First-principles data

According to optB86b-vdW, tetragonal Pb2CuAuO4 in P4/mmm (remark: doubtful: it includes the strain energy of another functional's geometry) has an E_form of -0.82 eV per atom.